## Cu4SnSb (No. 12), on the lattice of Au4SnSb
PBEsol results
remark: doubtful: a control may not isolate what it is meant to, or may not be quite as described
DOS within ~0.2 eV of EF: 0.436 states/eV per atom
direction-averaged Drude plasma frequency: 5.677 eV
direction-averaged ρλ: 12.16 10⁻¹⁶ Ω m²

## LiAgTa2O6 (No. 146)
r2SCAN results
one-third of the trace of the high-frequency dielectric tensor: 5.159
zero-frequency electronic refractive index (directional average): 2.271
extraordinary minus ordinary refractive index: -0.025

## CsAuICl (No. 8)
SevenNet-0 (machine-learned potential) results
remark: doubtful: it relaxed to a cell whose proportions differ from the given one's by over 8%
lowest zone-center optical phonon frequency (negative if imaginary): 32.99 cm-1

## Sb2Ti4O11 (No. 12)
MACE-MPA-0 (machine-learned potential) results
E_f: -2.7 eV/atom

## Zr4CuGa (I422)
PBEsol results
ρ(300 K): 96 uOhm cm

## V2Au (C2/m), -2.4% uniaxial strain along [001]
PET-OMat-S (machine-learned potential) results
lowest zone-center optical phonon frequency (negative if imaginary): 92.50 cm-1

## Y4AuZn2Al (No. 166)
PET-OMat-S (machine-learned potential) results
lowest zone-center optical phonon frequency (negative if imaginary): 55.53 cm-1

## Ga7P2N2Sb3 (No. 160)
LDA results
DOS within ~0.4 eV of EF: 0.130 states/eV per atom